First-principles data

Task: estimate the r²SCAN result for Co4GaGe3 (R3).
Answer: Ga atomic magnetic moment μ(Ga) -0.03 μB

Task: estimate the r²SCAN result for Co₂RhIrSe₈ (P2/m).
Answer: Co atomic magnetic moment μ(Co) 1.64 μB, Rh atomic magnetic moment μ(Rh) 0.12 μB and Ir atomic magnetic moment μ(Ir) 0.07 μB